## (101) surface of α-cristobalite SiO2 with a single-silanol density of 4.9 nm⁻², surface O atom (bonded to Si; accepting an H bond from N, accepting 2 H bonds from O; 0.3 Å below the adsorbate-free surface's top heavy atom) beside reacted N,N'-dimethyl-2,4-pentanediimine (enamine) (turned into C7H15N2 (with H from the slab, with no bond to the surface)), coverage 0.61 × 10¹⁴ cm⁻²
PBEsol ΔSCF on r²SCAN+rVV10 geometries results
remark: its lab check passed, but had no case like this; other products may be lower
core-level O 1s binding energy (from the vacuum level of the adsorbate-free surface, calibrated to one measured line): 535.51 eV
core-level O 1s binding-energy shift (relative to the substrate's own line): -2.43 eV

## hydroxyl-covered (0001) face of alpha-Al2O3 bearing 15.3 bridged OH groups per square nanometre, surface O atom (bonded to H and 2 Al, and to Al of the adsorbate; donating 2 H bonds to O; level with the adsorbate-free surface's top heavy atom) beside intact adsorbed AlCl, coverage 0.73 × 10¹⁴ cm⁻²
r²SCAN ΔSCF on r²SCAN+rVV10 geometries results
remark: its lab check passed, but had no case like this; partly dissociated, with a bond stretched by over 18%
core-level O 1s binding energy (from the vacuum level of the adsorbate-free surface, calibrated to one measured line): 536.02 eV
core-level O 1s binding-energy shift (relative to the substrate's own line): 1.78 eV
initial-state part of the O 1s shift (relative to the substrate's own line): 1.36 eV
final-state (screening) part of the O 1s shift (relative to the substrate's own line): 0.42 eV

## pristine monoclinic HfO2(-111), surface O atom (bonded to 3 Hf, and to Hf of the adsorbate; 0.4 Å below the adsorbate-free surface's top heavy atom) beside intact adsorbed Hf(NEtMe)4, coverage 0.76 × 10¹⁴ cm⁻²
PBEsol ΔSCF on r²SCAN+rVV10 geometries results
remark: its lab check passed, but had no case like this
core-level O 1s binding energy (from the vacuum level of the adsorbate-free surface, calibrated to one measured line): 535.40 eV
core-level O 1s binding-energy shift (relative to the substrate's own line): -0.25 eV

## bare amorphous InGaZnO4, O atom (bonded to C, and to Zn of the surface) of intact adsorbed Mo(CO)6, coverage 0.86 per nm²
HSE06 ΔSCF on r²SCAN+rVV10 geometries results
remark: its lab check passed, but had no case like this; one small patch, and a learned potential made the glass
core-level O 1s binding energy (from the vacuum level of the adsorbate-free surface, calibrated to one measured line): 539.74 eV
core-level O 1s binding-energy shift (relative to the substrate's own line): 3.69 eV

## Ru(0001) (clean surface), O atom (bonded to C and Hf, and to Ru of the surface; one of 3 alike) of intact adsorbed Hf(OMe)4, coverage 0.99 × 10¹⁴ cm⁻²
RPBE ΔSCF on r²SCAN+rVV10 geometries results
remark: its lab check passed, but had no case like this
core-level O 1s binding energy (from the Fermi level, calibrated to one measured line): 531.12 eV

## Ir(111) surface with a 1/4 ML (2×2) oxygen overlayer in fcc hollow sites, surface O atom (bonded to Ir, and to C and Al of the adsorbate; 0.9 Å above the adsorbate-free surface's top heavy atom) beside reacted AlHMe2 (split into CH3Al (on Ir and O), H (on Ir) and CH3 (on O)), coverage 0.98 × 10¹⁴ cm⁻²
RPBE ΔSCF on r²SCAN+rVV10 geometries results
remark: its lab check passed, but had no case like this; other products may be lower
core-level O 1s binding energy (from the Fermi level, calibrated to one measured line): 531.17 eV